Simulation summary

- B20 FeSi, Sc incorporated on the Fe sublattice, 1 in 32: PBEsol total magnetization of the cell 1.001 μB, highest spin magnetic moment among all atomic sites 0.151 μB
- Ga3AlSiO8 [Cm], P substituting for O (site 6 of 8), 1 in 16: vdW-DF-cx total magnetization of the cell 1 μB, highest spin magnetic moment among all atomic sites 0.330 μB
- NbEuNaKO5 [P4/nmm, #129], Ru incorporated on the Nb sublattice, 1 in 4: r2SCAN total magnetization of the cell 25 μB, highest spin magnetic moment among all atomic sites 6.236 μB
- AlGa2Ag3Se6 [I-4, #82], Ge incorporated on the Ga sublattice (site 2 of 3), 1 in 4: PBEsol+D3 (remark: doubtful) total magnetization of the cell 0.223 μB, highest spin magnetic moment among all atomic sites 0.036 μB